First-principles data

We ran r2SCAN+rVV10 on tetragonal (P42/nmc) ZrO$_2$ co-doped with 3.12 at.% Si and 3.12 at.% Ce (cation basis) (relaxed lattice parameters and positions (zero stress), one Zr$_{30}$SiCeO$_{64}$ SQS, no configurational averaging) and found that its mean q$_B$(Si) is 3.30 e, its mean q$_B$(Zr) is 2.70 e, its mean q$_B$(Ce) is 2.42 e and its mean q$_B$(O) is -1.35 e.